DFT results

amorphous gallium-zinc oxide (1:1 Ga:Zn), O atom (bonded to 2 Ga and 1 Zn; 3.49 Å from the defect) at interstitial H (charge -1; as H on metal; nearest metals Zn at 1.7 Å, Zn at 1.8 Å, Ga at 3.0 Å, Ga at 3.1 Å and Ga at 3.1 Å) | DFT (r2SCAN) (remark: not checked against measurements; a learned potential made the glass; usually not the lowest form at this charge; without the cell's charged background, about 0.2 eV higher per unit of positive charge; with the core hole its sign may differ) | O 1s BE shift (initial state only) vs. mean O BE of the defect-free film -0.56 eV | initial-state O 1s core-level binding energy shift relative to the same atom in the defect-free structure -0.04 eV
amorphous indium-gallium oxide (2:1 In:Ga), O atom (bonded to 2 In and 1 Ga; 2.53 Å from the defect) at an O vacancy holding one H (charge -1; as H on metal; the missing O was bonded to 2 In and 2 Ga; nearest metals In at 1.9 Å, Ga at 2.1 Å, In at 2.2 Å, Ga at 2.3 Å and Ga at 3.4 Å) | DFT (r2SCAN) (remark: not checked against measurements; a learned potential made the glass; it may ionize in a larger cell; metals trap two of the electrons, and in HSE06 such forms are almost never as stable as charge +1; includes a lasting rearrangement of the glass; without the cell's charged background, about 0.2 eV higher per unit of positive charge; with the core hole its sign may differ) | O 1s BE shift (initial state only) vs. mean O BE of the defect-free film -0.20 eV | initial-state O 1s core-level binding energy shift relative to the same atom in the defect-free structure 0.27 eV
amorphous phase of In-Ga-Zn-O with 1:3:2 cation stoichiometry, O atom (bonded to 2 Ga and 1 Zn; 3.59 Å from the defect) at interstitial H (charge -1; as a hydroxyl; nearest metals Ga at 2.4 Å, Ga at 2.7 Å, Ga at 2.7 Å, In at 2.7 Å and In at 2.8 Å) | DFT (r2SCAN) (remark: not checked against measurements; a learned potential made the glass; metals trap two of the electrons, and in HSE06 such forms are almost never as stable as charge +1; without the cell's charged background, about 0.2 eV higher per unit of positive charge; with the core hole its sign may differ) | O 1s BE shift (initial state only) vs. mean O BE of the defect-free film 0.10 eV | initial-state O 1s core-level binding energy shift relative to the same atom in the defect-free structure -0.35 eV
amorphous indium-gallium oxide (1:1 In:Ga), O atom (bonded to 2 In and 1 Ga; 2.74 Å from the defect) at an O vacancy (charge +2; the missing O was bonded to 1 In and 2 Ga; nearest metals Ga at 1.8 Å, Ga at 2.3 Å, In at 2.5 Å, In at 3.1 Å and In at 3.4 Å) | DFT (r2SCAN) (remark: not checked against measurements; a learned potential made the glass; without the cell's charged background, about 0.2 eV higher per unit of positive charge; with the core hole its sign may differ) | O 1s BE shift (initial state only) vs. mean O BE of the defect-free film -0.12 eV | initial-state O 1s core-level binding energy shift relative to the same atom in the defect-free structure 0.17 eV
amorphous In-Ga-Zn oxide (In:Ga:Zn = 4:1:1), O atom (bonded to 4 In; to 5 In without the defect; 3.26 Å from the defect) at an O vacancy (charge 0; the missing O was bonded to 3 In and 2 Zn; nearest metals In at 1.5 Å, In at 2.3 Å, In at 2.4 Å, Zn at 2.4 Å and Zn at 2.5 Å) | DFT (r2SCAN) (remark: not checked against measurements; a learned potential made the glass; with the core hole its sign may differ) | O 1s BE shift (initial state only) vs. mean O BE of the defect-free film -0.24 eV | initial-state O 1s core-level binding energy shift relative to the same atom in the defect-free structure -0.34 eV
amorphous InGaZnO4, O atom (bonded to 1 In, 2 Ga and 1 Zn; 3.33 Å from the defect) at an O vacancy with one H 4.2 Å away (charge -1; as H on metal; the missing O was bonded to 2 In, 1 Ga and 1 Zn; the metals nearest to the vacant site are In at 1.6 Å, In at 2.0 Å, Zn at 2.2 Å, Ga at 3.3 Å and Ga at 3.4 Å) | DFT (r2SCAN) (remark: not checked against measurements; a learned potential made the glass; metals trap two of the electrons, and in HSE06 such forms are almost never as stable as charge +1; without the cell's charged background, about 0.2 eV higher per unit of positive charge; with the core hole its sign may differ) | O 1s BE shift (initial state only) vs. mean O BE of the defect-free film 0.10 eV | initial-state O 1s core-level binding energy shift relative to the same atom in the defect-free structure -0.30 eV
amorphous phase of In-Ga-Zn-O with 3:2:1 cation stoichiometry, O atom (bonded to 2 In and 1 Ga; 1.54 Å from the defect) at interstitial H (charge -1; as a hydroxyl; nearest metals Ga at 2.4 Å, Ga at 2.5 Å, Zn at 2.5 Å, In at 2.7 Å and In at 2.7 Å) | DFT (r2SCAN) (remark: not checked against measurements; a learned potential made the glass; it may ionize in a larger cell; metals trap two of the electrons, and in HSE06 such forms are almost never as stable as charge +1; without the cell's charged background, about 0.2 eV higher per unit of positive charge; with the core hole its sign may differ) | O 1s BE shift (initial state only) vs. mean O BE of the defect-free film -0.19 eV | initial-state O 1s core-level binding energy shift relative to the same atom in the defect-free structure 0.18 eV
amorphous indium-gallium oxide (1:5 In:Ga), O atom (bonded to 1 In and 3 Ga; 3.19 Å from the defect) at an O vacancy (charge 0; the missing O was bonded to 3 Ga; nearest metals Ga at 1.5 Å, Ga at 2.0 Å, Ga at 2.1 Å, In at 3.5 Å and Ga at 3.7 Å) | DFT (r2SCAN) (remark: not checked against measurements; a learned potential made the glass; with the core hole its sign may differ) | O 1s BE shift (initial state only) vs. mean O BE of the defect-free film 0.47 eV | initial-state O 1s core-level binding energy shift relative to the same atom in the defect-free structure -0.06 eV
amorphous Ga2O3, O atom (neighbours Ga at 1.83 Å (which has 4 O), Ga at 1.94 Å (5 O), Ga at 2.09 Å (5 O); 1.63 Å from the defect) at an O vacancy (charge +2; the missing O was bonded to 3 Ga; nearest metals Ga at 1.9 Å, Ga at 1.9 Å, Ga at 2.0 Å, Ga at 3.1 Å and Ga at 3.2 Å) | DFT (r2SCAN) (remark: not checked against measurements; a learned potential made the glass; without the cell's charged background, about 0.2 eV higher per unit of positive charge; with the core hole its sign may differ) | O 1s BE shift (initial state only) vs. mean O BE of the defect-free film 0.65 eV | initial-state O 1s core-level binding energy shift relative to the same atom in the defect-free structure 0.76 eV
amorphous In-Ga-Zn oxide (In:Ga:Zn = 10:1:1), O atom (neighbours Zn at 2.05 Å (which has 4 O), In at 2.21 Å (5 O), In at 2.22 Å (5 O), In at 2.27 Å (5 O); 1.64 Å from the defect) at an O vacancy (charge +2; the missing O was bonded to 2 In and 1 Zn; nearest metals Zn at 1.9 Å, In at 2.2 Å, In at 2.3 Å, In at 3.2 Å and In at 3.5 Å) | DFT (r2SCAN) (remark: not checked against measurements; a learned potential made the glass; without the cell's charged background, about 0.2 eV higher per unit of positive charge; with the core hole its sign may differ) | O 1s BE shift (initial state only) vs. mean O BE of the defect-free film 0.81 eV | initial-state O 1s core-level binding energy shift relative to the same atom in the defect-free structure 0.78 eV
amorphous In2O3, O atom (bonded to 4 In; 3.61 Å from the defect) at an O vacancy (charge +2; the missing O was bonded to 4 In; nearest metals In at 2.3 Å, In at 2.5 Å, In at 2.5 Å, In at 2.7 Å and In at 3.7 Å) | DFT (r2SCAN) (remark: not checked against measurements; a learned potential made the glass; without the cell's charged background, about 0.2 eV higher per unit of positive charge; with the core hole its sign may differ) | O 1s BE shift (initial state only) vs. mean O BE of the defect-free film 0.04 eV | initial-state O 1s core-level binding energy shift relative to the same atom in the defect-free structure -0.02 eV
amorphous indium-zinc oxide (5:1 In:Zn), O atom (bonded to 4 In; 3.43 Å from the defect) at an O vacancy holding one H (charge -1; as H on metal; the missing O was bonded to 3 In; nearest metals In at 1.7 Å, In at 1.9 Å, In at 2.3 Å, Zn at 3.0 Å and In at 3.8 Å) | DFT (r2SCAN) (remark: not checked against measurements; a learned potential made the glass; it may ionize in a larger cell; metals trap two of the electrons, and in HSE06 such forms are almost never as stable as charge +1; without the cell's charged background, about 0.2 eV higher per unit of positive charge; with the core hole its sign may differ) | O 1s BE shift (initial state only) vs. mean O BE of the defect-free film -0.07 eV | initial-state O 1s core-level binding energy shift relative to the same atom in the defect-free structure -0.10 eV